Calculated properties

We ran r²SCAN on wurtzite Al0.75Sc0.25N with Ca on 2.08% of the cation sites and O on 2.08% of the anion sites (stress-free, one quasi-random Al35Sc12CaN47O cell, single domain) (remark: not checked against measurements) and found that its piezoelectric stress coefficient e33 is 2.23 C/m², its piezoelectric stress coefficient e31 is -0.70 C/m², its piezoelectric stress coefficient e15 is -0.28 C/m² and its effective thin-film piezoelectric coefficient e31,f is -1.86 C/m².
We ran GGA-PBEsol on polar orthorhombic ZrO2 with Si substituting for 6.25% of the cations ((001) film at -2% biaxial strain, one quasi-random Zr30Si2O64 cell, single domain, axis 1 the long one and 3 along the polarization as counted from fluorite) (remark: not checked against measurements; functionals disagree widely) and found that its piezoelectric stress coefficient e33 is -1.54 C/m².
We ran r²SCAN on wurtzite AlN alloyed with Zn and Ge at 12.5% and 12.5% of the cation sites, respectively (stress-free, one quasi-random Al36Zn6Ge6N48 cell, single domain) (remark: not checked against measurements) and found that its piezoelectric stress coefficient e33 is 1.17 C/m², its piezoelectric stress coefficient e31 is -0.52 C/m², its piezoelectric stress coefficient e15 is -0.31 C/m² and its effective thin-film piezoelectric coefficient e31,f is -0.83 C/m².
We ran GGA-PBEsol on yttrium-doped wurtzite GaN (16.7% of cation sites) ((0001) film at 0% biaxial strain, one quasi-random Ga40Y8N48 cell, single domain) (remark: not checked against measurements) and found that its piezoelectric stress coefficient e33 is 1.35 C/m², its piezoelectric stress coefficient e31 is -0.57 C/m², its piezoelectric stress coefficient e15 is -0.34 C/m² and its effective thin-film piezoelectric coefficient e31,f is -1.13 C/m².
When yttrium- and cerium-doped Pca2_1 Hf0.5Zr0.5O2 with the two dopants on 12.5% and 6.25% of the cation sites respectively and 3.12% of the O sites vacant for charge compensation (stress-free, one quasi-random Hf13Zr13Y4Ce2O62 cell, single domain, axis 1 the long one and 3 along the polarization as counted from fluorite) is calculated with HSE (remark: not checked against measurements; the polar phase is strongly distorted; a more distorted form of the stress-free polar phase is lower; functionals disagree widely), the piezoelectric stress coefficient e33 is -0.22 C/m².
When polar orthorhombic (Pca21) Hf0.5Zr0.5O2 with Ga on 12.5% of the cation sites and compensating vacancies on 3.12% of the O sites (stress-free, one quasi-random Hf14Zr14Ga4O62 cell, single domain, axis 1 the long one and 3 along the polarization as counted from fluorite) is calculated with LDA (remark: not checked against measurements), the piezoelectric stress coefficient e33 is -1.62 C/m², the piezoelectric stress coefficient e31 is -1.12 C/m², the piezoelectric stress coefficient e32 is -1.81 C/m², the piezoelectric stress coefficient e15 is -0.07 C/m² and the piezoelectric stress coefficient e24 is 0.77 C/m².
When O-doped wurtzite AlN with O on 12.5% of anion sites and charge-compensating vacancies on 4.17% of cation sites (stress-free, Al46N42O6 cell, single domain) is calculated with LDA (remark: not checked against measurements), the piezoelectric stress coefficient e33 is 1.58 C/m², the piezoelectric stress coefficient e31 is -0.80 C/m², the piezoelectric stress coefficient e15 is -0.36 C/m² and the effective thin-film piezoelectric coefficient e31,f is -1.31 C/m².
We ran GGA-PBEsol on Y- and Nb-codoped o-HfO2 (Pca2₁), Y at 3.12% and Nb at 3.12% of the cation sublattice (stress-free, one quasi-random Hf30YNbO64 cell, single domain, axis 1 the long one and 3 along the polarization as counted from fluorite) (remark: not checked against measurements) and found that its piezoelectric stress coefficient e33 is -1.35 C/m², its piezoelectric stress coefficient e31 is -1.64 C/m², its piezoelectric stress coefficient e32 is -1.44 C/m², its piezoelectric stress coefficient e15 is -0.24 C/m² and its piezoelectric stress coefficient e24 is 0.71 C/m².
We ran r2SCAN+rVV10 on magnesium-doped wurtzite ZnO (16.7% of cation sites) ((0001) film at +3% biaxial strain, one quasi-random Zn40Mg8O48 cell, single domain) (remark: not checked against measurements) and found that its piezoelectric stress coefficient e33 is 2.01 C/m², its piezoelectric stress coefficient e31 is -0.49 C/m², its piezoelectric stress coefficient e15 is -0.38 C/m² and its effective thin-film piezoelectric coefficient e31,f is -2.03 C/m².
We ran r²SCAN on wurtzite ZnO with Ca on 8.33% of the cation sites ((0001) film at -2% biaxial strain, one quasi-random Zn44Ca4O48 cell, single domain) (remark: not checked against measurements) and found that its piezoelectric stress coefficient e33 is 1.10 C/m², its piezoelectric stress coefficient e31 is -0.75 C/m², its piezoelectric stress coefficient e15 is -0.57 C/m² and its effective thin-film piezoelectric coefficient e31,f is -1.32 C/m².
When polar orthorhombic (Pca21) HfO2 with Zr on 50% of the cation sites, with the dopants filling adjacent cation planes in turn, normal to the polar phase's a axis (stress-free, Hf16Zr16O64 cell, single domain, axis 1 the long one and 3 along the polarization as counted from fluorite) is calculated with LDA (remark: not checked against measurements), the piezoelectric stress coefficient e33 is -1.63 C/m², the piezoelectric stress coefficient e31 is -1.24 C/m², the piezoelectric stress coefficient e32 is -1.54 C/m², the piezoelectric stress coefficient e15 is -0.18 C/m² and the piezoelectric stress coefficient e24 is 0.74 C/m².
When polar orthorhombic HfO2 with Si substituting for 6.25% of the cations (stress-free, one quasi-random Hf30Si2O64 cell, single domain, axis 1 the long one and 3 along the polarization as counted from fluorite) is calculated with LDA (remark: not checked against measurements), the piezoelectric stress coefficient e33 is -1.78 C/m², the piezoelectric stress coefficient e31 is -2.01 C/m², the piezoelectric stress coefficient e32 is -1.57 C/m², the piezoelectric stress coefficient e15 is -0.44 C/m² and the piezoelectric stress coefficient e24 is 1.04 C/m².
When wurtzite AlN alloyed with Ca and V at 4.17% and 2.08% of the cation sites, respectively (stress-free, one quasi-random Al45Ca2VN48 cell, single domain) is calculated with GGA-PBEsol (remark: not checked against measurements), the piezoelectric stress coefficient e33 is 1.62 C/m², the piezoelectric stress coefficient e31 is -0.61 C/m², the piezoelectric stress coefficient e15 is -0.34 C/m² and the effective thin-film piezoelectric coefficient e31,f is -1.19 C/m².
We ran r²SCAN on wurtzite-type AlN with Y substituting 8.33% of the cations in c-axis-oriented columns (stress-free, Al44Y4N48 cell, single domain) (remark: not checked against measurements) and found that its piezoelectric stress coefficient e33 is 1.48 C/m², its piezoelectric stress coefficient e31 is -0.60 C/m², its piezoelectric stress coefficient e15 is -0.36 C/m² and its effective thin-film piezoelectric coefficient e31,f is -1.04 C/m².
When AlN (wurtzite, P6_3mc) ((0001) film at 0% biaxial strain, single domain) is calculated with r²SCAN (remark: not checked against measurements), the piezoelectric stress coefficient e33 is 1.47 C/m², the piezoelectric stress coefficient e31 is -0.58 C/m², the piezoelectric stress coefficient e15 is -0.30 C/m² and the effective thin-film piezoelectric coefficient e31,f is -0.98 C/m².
When boron-doped wurtzite Al0.67Sc0.33N (8.33% of cation sites) ((0001) film at +2% biaxial strain, one quasi-random Al28Sc16B4N48 cell, single domain) is calculated with r²SCAN (remark: not checked against measurements), the piezoelectric stress coefficient e33 is 2.81 C/m², the piezoelectric stress coefficient e31 is -0.67 C/m², the piezoelectric stress coefficient e15 is -0.12 C/m² and the effective thin-film piezoelectric coefficient e31,f is -2.70 C/m².